{"compound": "CuAlTe2", "space_group": "I-42d", "method": "Meep, on r²SCAN with the gap of HSE06", "extinction ratio of the wire-grid polariser at a wavelength of 193 nm [dB]": 24.5, "WGP transmission T (λ = 193 nm) [%]": 34}